First-principles data

Q: What does DFT (r2SCAN) give for KIOF4 (#1)?
A: The cell volume per atom is 18 Å^3/atom.

Q: What does DFT (PBE) give for Ni3CsSe2S2 (#164)?
A: The E_f is -0.6 eV atom⁻¹.

Q: What does r²SCAN+rVV10 give for PbP2O6 (P-1)?
A: The E_f is -2.2 eV atom⁻¹.

Task: estimate the r²SCAN+rVV10 result for monoclinic NbGdO4.
Answer: density ρ 6.93 g cm⁻³, formation energy with respect to competing phases -117 meV/atom and energy of cohesion 7.21 eV atom⁻¹

Q: What does PBE0 give for NaLu(CO3)2 (C2/c)?
A: The total magnetic moment per atom is 0.0 μ_B/atom.

Q: What does DFT (r2SCAN) give for Rb2ThBr6 (I4/m)?
A: The total magnetic moment per atom is 0.0 μ_B/atom.

Task: estimate the DFT (PBEsol) result for Bi3Zr5O (#193).
Answer: cell volume per atom 20 Å^3/atom

Q: What does r²SCAN+rVV10 give for Au3NaRb2As2 (#160)?
A: The K0 is 30 GPa.

Task: estimate the DFT (r2SCAN) result for MnThP (#62).
Answer: total magnetic moment per atom 1.0 μ_B/atom

Task: estimate the hybrid DFT (HSE06) result for cubic PbRbCl3.
Answer: E_f -1.6 eV atom⁻¹

Q: What does r²SCAN+U give for CoSr2SbO6 (#12)?
A: The density ρ is 6.06 g cm⁻³.

Q: What does DFT (PBEsol) give for BiAgTe2 (#156)?
A: The calculated E_gap is 0.2 eV.
When BiAgTe2 (rocksalt (B1), Fm-3m) is measured, the band gap is 0.3 eV.